Calculations on the etch reaction ScF3(s) + CO(g) → ScF3(CO)(g) of bulk crystalline ScF₃ (Pm-3m) with r2SCAN+rVV10 yield an overall reaction energy per atom removed of 3.14 eV.
With r2SCAN+rVV10//rev-vdW-DF2, we obtain for the reaction 1/2 [RhCl3]2(g) + 3/2 HCHO(g) → Rh(s) + 3/2 CO(g) + 3 HCl(g) (remark: this method missed its lab check, putting depositions too far uphill) an E_elec(products) − E_elec(reactants) of -0.94 eV, a ΔG_rxn (200 °C, each gas at 1 bar) of -2.70 eV, a ΔG_rxn (300 °C, each gas at 1 bar) of -3.01 eV and a ΔG_rxn (400 °C, each gas at 1 bar) of -3.32 eV.
Calculations on a Zn atom (bonded to 4 O; 2.79 Å from the defect) at an O vacancy (charge +2; the missing O was bonded to 4 Zn; nearest metals Zn at 2.0 Å, Zn at 2.1 Å, Zn at 2.2 Å, Zn at 2.8 Å and Zn at 3.3 Å) in amorphous In-Ga-Zn oxide (In:Ga:Zn = 1:1:4) with HSE06 on r2SCAN geometries (remark: such values missed their lab check; a learned potential made the glass) yield a QCC C_Q for Zn-67 of 17.4 MHz.
With optB88-vdW//r2SCAN+rVV10, we obtain for the reaction Si2Cl6 → Si2Cl5* + Cl* on bare W(110) (1.13 nm² cell) (remark: not checked against measurements) a reaction energy before product desorption, relative to the separated reactants of -3.51 eV.